## Ag2CaGeS4 (I222, orthorhombic)
PBEsol results
strong optical absorption onset E_onset at 10 μm⁻¹: 2.164 eV
reflectance R at λ = 589 nm: 31.58 %
RI at 589 nm: 3.527
optical extinction coefficient at a wavelength of 589 nm: 0.355
RI at 193 nm: 1.956
optical extinction coefficient at a wavelength of 193 nm: 1.908

## Pt3Ag5 (P4/mmm), (110) surface, 7.9 Å film
r2SCAN results
surface energy per unit area: 1.34 J/m²

## Sn4ZrS6Se4 (P3m1, trigonal), Te substitutional on S (site 4 of 6), 1 in 18
N12 results
remark: doubtful: it includes the strain energy of another functional's geometry
substitution energy: 0.51 eV

## CoMnGe (P31m, trigonal), neutral Ge monovacancy (next to 3 Co and 6 Mn), 27-atom cell
rev-vdW-DF2 results
D(E) averaged from about 0.4 eV below to about 0.4 eV above E_F: 0.727 states/eV per atom
spin polarisation in the vicinity of the Fermi level: -25.10 %
M_tot per cell: 35.58 Bohr magnetons
maximum atom-resolved spin moment: 3.197 Bohr magnetons